Crystal, Case, Functional, Remark, Result
the aqueous oxidation of the Si-H bond of Si(GeH3)(SiH3)(OH)-H (a cluster model of SiGe) by peracetic acid, "3 further explicit waters, etchant at 1 mol/L, an alternative to the lowest path found, multistep oxidation", LC-ωPBE-D3(BJ)/SMD//B3LYP-D4, this method missed its lab check, largest free energy barrier at 25 °C measured from the reactants or any preceding minimum 118.2 kJ mol⁻¹
H3PO4-mediated Si–O bond scission in the SiO2 model cluster Si(OSiH3)3-OH in water, "3 additional explicit water molecules, 1 M etchant, associative pathway, not the lowest path found", ωB97M-V/C-PCM//B3LYP-D4, this method missed its lab check, largest free energy barrier at 25 °C measured from the reactants or any preceding minimum 76.1 kJ mol⁻¹
Ti–O scission reaction between HF and a water-solvated titanium silicate cluster (Ti(OH)3-OSi(OH)3), "3 extra explicit H2O, [etchant] = 1 M, incoming ligand coordinates to the metal first", PBE0-D3(BJ)/SMD//B3LYP-D4, "this method missed its lab check; the metal has fewer neighbors than in many solids, so may react far more easily than its film; the metal may hold too few waters; ωB97M-V's barriers on metals are below measured ones; forms with a further bridge, which can be much lower, were left out", largest free energy barrier at 25 °C measured from the reactants or any preceding minimum 32.6 kJ mol⁻¹; per-bond log10 TST rate (rate in s⁻¹) for 1 M etchant at T = 25 °C 7.1
aqueous cleavage of the Si-O bond of SiH2(OSiH3)-OSiH3 (a cluster model of hydrogen silsesquioxane) by water (helped by H3PO4), "associative pathway, 3 additional explicit waters, etchant concentration 1 mol/L", PBE0-D3(BJ)/SMD//B3LYP-D4, this method missed its lab check, largest free energy barrier at 25 °C measured from the reactants or any preceding minimum 70.7 kJ mol⁻¹; per-bond log10 TST rate (rate in s⁻¹) for 1 M etchant at T = 25 °C 0.4
H3O⁺-promoted hydrolysis of the Si–N bond of the Si3N4 model cluster Si(NH2)F2-NHSiH3 in water, "3 additional explicit water molecules, 1 M etchant, associative pathway, not the lowest path found", PBE0-D3(BJ)/SMD//B3LYP-D4, this method missed its lab check; ωB97M-V's Si-N barriers are far below those from measured etch rates, largest free energy barrier at 25 °C measured from the reactants or any preceding minimum 41.5 kJ mol⁻¹
the aqueous cleavage of the Ti-O bond of Ti(OH)3-OSi(OH)3 (a cluster model of a silicate of Ti) by HF2⁻, "3 further explicit waters, etchant at 1 mol/L, a path on which the metal first binds the new group", ωB97M-V/C-PCM//B3LYP-D4, "this method missed its lab check; the metal has fewer neighbors than in many solids, so may react far more easily than its film; the metal may hold too few waters; ωB97M-V's barriers on metals are below measured ones; forms with a further bridge, which can be much lower, were left out", largest free energy barrier at 25 °C measured from the reactants or any preceding minimum 53.0 kJ mol⁻¹; per-bond log10 TST rate (rate in s⁻¹) for 1 M etchant at T = 25 °C 3.5
Nb–N bond cleavage in NbO(OH)2-NHNbO(OH)2 (a cluster model of an oxidized niobium nitride surface) by HCl in aqueous solution, "3 extra explicit H2O, [preassociated etchant] = 1 M, via initial coordination of the entering group to the metal", ωB97M-V/C-PCM//B3LYP-D4, "this method missed its lab check; rough, as its top isn't a saddle; the metal has fewer neighbors than in many solids, so may react far more easily than its film; the metal may hold too few waters; ωB97M-V's barriers on metals are below measured ones; forms with a further bridge, which can be much lower, were left out", largest free energy barrier at 25 °C measured from the reactants or any preceding minimum 27.7 kJ mol⁻¹; lg(k/s⁻¹) per bond from Eyring theory at 25 °C and c(preassociated etchant) = 1 mol/L 7.9
aqueous cleavage of the Si-Br bond of Si(SiH3)3-Br (a cluster model of silicon after a halogen's etch) by HO2⁻ (keeping its O-O bond), "3 additional explicit water molecules, 1 M etchant, associative pathway, not the lowest path found", ωB97M-V/C-PCM//B3LYP-D4, "this method missed its lab check; rough, as a constrained structure stands in for a saddle", largest free energy barrier at 25 °C measured from the reactants or any preceding minimum 27.5 kJ mol⁻¹
the aqueous cleavage of the Ge-Te bond of GeH2(OH)-TeGeH3 (a cluster model of GeTe) by acid hydrolysis with H3O⁺, "3 further explicit waters, etchant at 1 mol/L, an alternative to the lowest path found, associative path", PBE0-D3(BJ)/SMD//B3LYP-D4, "this method missed its lab check; probably too high, as the hydronium must stay beside the bond", largest free energy barrier at 25 °C measured from the reactants or any preceding minimum 105.3 kJ mol⁻¹
Si–O bond-breaking reaction of the SiO2 model cluster Si(OSiH3)3-OH with AcOH in water, "associative pathway, 3 additional explicit waters, etchant concentration 1 mol/L", ωB97M-V/SMD//B3LYP-D4, this method missed its lab check, largest free energy barrier at 25 °C measured from the reactants or any preceding minimum 64.5 kJ mol⁻¹; per-bond log10 TST rate (rate in s⁻¹) for 1 M etchant at T = 25 °C 1.5; decimal logarithm of the second-order Eyring rate coefficient per bond in dm³ mol⁻¹ s⁻¹ at 25 °C and infinite dilution 1.5
aqueous oxidation of the Si-Si bond of Si(OSiH3)(SiH3)(OH)-SiH3 (a cluster model of silicon with oxygen) by H2O2, "3 extra explicit H2O, [etchant] = 1 M, multistep oxidation pathway", ωB97M-V/SMD//B3LYP-D4, this method missed its lab check, largest free energy barrier at 25 °C measured from the reactants or any preceding minimum 96.1 kJ mol⁻¹; per-bond log10 TST rate (rate in s⁻¹) for 1 M etchant at T = 25 °C -4.0; decimal logarithm of the second-order Eyring rate coefficient per bond in dm³ mol⁻¹ s⁻¹ at 25 °C and infinite dilution -4.0
Si-N bond breaking by H2O in the water-solvated Si(NH2)3-NHCH3 cluster model of SiCN, "associative route in pure H₂O, 3 explicit waters in addition to the reactants", LC-ωPBE-D3(BJ)/SMD//B3LYP-D4, this method missed its lab check; ωB97M-V's Si-N barriers are far below those from measured etch rates, largest free energy barrier at 25 °C measured from the reactants or any preceding minimum 60.6 kJ mol⁻¹; log10 of the reaction rate per bond in 1/s from the Eyring equation for pure water at 25 °C 2.2
HF-mediated Si–O bond scission in the SiO2 model cluster Si(OSiH3)F2-OSiH3 in water, "4 additional explicit water molecules, 1 M etchant, associative pathway, not the lowest path found", ωB97M-V/SMD//B3LYP-D4, this method missed its lab check, largest free energy barrier at 25 °C measured from the reactants or any preceding minimum 45.4 kJ mol⁻¹
Si-N bond-breaking reaction of the SiON model cluster Si(OSiH3)2(OH)-NHSiH3 by acid hydrolysis with H3O⁺ as the aqueous etchant, "associative pathway, 3 additional explicit waters, etchant concentration 1 mol/L", ωB97M-V/C-PCM//B3LYP-D4, this method missed its lab check; ωB97M-V's Si-N barriers are far below those from measured etch rates, largest free energy barrier at 25 °C measured from the reactants or any preceding minimum 43.8 kJ mol⁻¹; per-bond log10 TST rate (rate in s⁻¹) for 1 M etchant at T = 25 °C 5.1
"breaking of the Nb-O bond in a cluster model of Nb2O5, NbO(OH)2-ONbO(OH)2, on reaction with OH⁻ in the aqueous phase", "with 3 extra water molecules treated explicitly, 1 mol L⁻¹ etchant, via hydrolysis", LC-ωPBE-D3(BJ)/SMD//B3LYP-D4, "this method missed its lab check; the metal has fewer neighbors than in many solids, so may react far more easily than its film; the metal may hold too few waters; ωB97M-V's barriers on metals are below measured ones; forms with a further bridge, which can be much lower, were left out", largest free energy barrier at 25 °C measured from the reactants or any preceding minimum 60.9 kJ mol⁻¹; per-bond log10 TST rate (rate in s⁻¹) for 1 M etchant at T = 25 °C 2.1
the aqueous cleavage of the Zr-O bond of Zr(OH)3-OZr(OH)3 (a cluster model of ZrO2) by water, "3 further explicit waters, in pure water, hydrolysis", r2SCAN-D4/SMD//B3LYP-D4, "this method missed its lab check; the metal has fewer neighbors than in many solids, so may react far more easily than its film; the metal may hold too few waters; ωB97M-V's barriers on metals are below measured ones; forms with a further bridge, which can be much lower, were left out", largest free energy barrier at 25 °C measured from the reactants or any preceding minimum 44.9 kJ mol⁻¹; log10 of the reaction rate per bond in 1/s from the Eyring equation for pure water at 25 °C 4.9